Task: estimate the HSE06 result for Ag2CuTaS4 (P-42m) (temperature: 300).
Answer: κ_L,c (300 K, BTE, HSE06) 3.54 W/m-K

Q: What does r2SCAN give for MoSiC2 (R3m)?
A: The shear modulus is 166 GPa and the Young's modulus of elasticity is 414 GPa.

Task: estimate the r2SCAN+U result for Cu2NiTiO4 (P2/c).
Answer: shear modulus 51 GPa and Young's modulus of elasticity 137 GPa

Task: estimate the r2SCAN+rVV10 result for AgBi5Te2 (R3m).
Answer: bulk modulus 38 GPa

Task: estimate the r2SCAN result for Rb2TlGaTe4 (I-42m).
Answer: E_form -0.76 eV per atom

Q: What does r2SCANh give for barium orthogermanate (Pnma)?
A: The ε(0) is 18.0.

Q: What does PBEsol give for Hf3ON (Fddd)?
A: The bulk modulus is 207 GPa.

Q: What does r2SCAN give for Y2VO5 (Pnma)?
A: The density is 4.85 g/cm³, the formation energy ΔE_cp relative to the most competing phases is -5 meV per atom and the crystal binding energy relative to isolated atoms is 6.87 eV per atom.

Task: estimate the Boltzmann equation in the hybrid HSE06 result for RbCrVO3F3 (P2_1/m) (temperature: 300).
Answer: mode-averaged phonon linewidth normalized by frequency at 300 K with the HSE06 hybrid functional 3.8 % and relative coherence contribution to the lattice thermal conductivity at 300 K (HSE06) 44 %

Q: What does Boltzmann equation in PET-MAD, on a structure that the potential relaxed and DFT didn't, with Ti's mass set to 195 give for Pt3TiO8 (Pmc2_1) (temperature: 300, grain: 50, mass of: Ti, mass: 195.0)?
A: The coherence fraction κ_C/κ_L at 300 K (MLIP, BTE, one element's mass changed) is 0.66 %, the proportion of heat-carrying phonon scattering due to 4-phonon interactions at 300 K (Peierls-Boltzmann equation, machine-learning force field, one element assigned a different mass) is 3.9 %, the mean free path Λ_50 at which the normalized cumulative κ_lat reaches 0.5 (BTE with an ML potential, one element's mass modified, T = 300 K) is 145.7 nm, the a-axis lattice thermal conductivity at 300 K (BTE, machine-learned potential, atomic mass of one element modified) is 34.85 W/m-K, the MLIP-based phonon thermal conductivity in the b direction at 300 K from Boltzmann transport theory with one element's mass artificially altered is 13.38 W/m-K and the phonon thermal conductivity in the c direction at 300 K from the Boltzmann transport equation using a machine-learned interatomic potential, with one element's mass altered is 23.33 W/m-K.

Experiment gives ZnO (P63mc) a thermal conductivity of 60 W/(m K) (wurtzite, in the basal plane).
Task: estimate the HSE06 result for wurtzite zinc oxide (P6_3mc) (temperature: 300).
Answer: κ_L along the highest-κ_L direction (BTE, HSE06, 300 K) 58.56 W/m-K, average isotopically pure lattice thermal conductivity at 300 K (BTE, HSE06) 62.88 W/m-K, four-phonon scattering fraction for heat-carrying phonons at 300 K (BTE, HSE06) 12.0 %, Λ_50 at 300 K (phonon BTE, HSE06) 191.1 nm, phonon thermal conductivity along a at 300 K from the BTE with HSE06 force constants 55.77 W/m-K and lattice thermal conductivity κ_b at 300 K from HSE06 BTE calculations 55.77 W/m-K

Q: What does r2SCAN, without spin-orbit coupling, averaged at 300 K, over all directions give for thallium tungstate (Pnma)?
A: The mean hole effective mass m_h* is 2.58 mₑ.

Q: What does r2SCAN give for Fe3Rh3Pt2 (P4/mmm) (remark: the magnetic order is undecided)?
A: The net magnetic moment μ is 0.00 μB per atom.

Task: estimate the r2SCAN+rVV10 result for HgCd3Se4 (P-4m2).
Answer: κ_L along the highest-κ direction at 300 K (r2SCAN, BTE) 0.97 W/m-K

Q: What does r2SCAN give for Y2Zr2N3 (C2/m)?
A: The E_form is -1.67 eV per atom.

Task: estimate the an optimally tuned hybrid with spin-orbit coupling result for TiSnGe2Se6 (R3).
Answer: theoretical bandgap energy 1.02 eV